First-principles data

[r2SCAN with a full core hole] a-InGaZnO4 (cooling rate 3 K/ps), O atom (of a hydroxyl; neighbours Ga at 1.84 Å (which has 4 O), Zn at 2.02 Å (5 O); H at 0.983 Å; 0.98 Å from the defect) at interstitial H (charge +1; as a hydroxyl; nearest metals Ga at 2.4 Å, Zn at 2.5 Å, In at 2.9 Å, Zn at 3.0 Å and Ga at 3.3 Å) (remark: such values missed their lab check; a learned potential made the glass): E_onset(with defect) − E_onset(without defect) for the same atom's O K-edge absorption = 2.23 eV, O K-edge absorption centroid shift relative to the same atom without the defect = 1.23 eV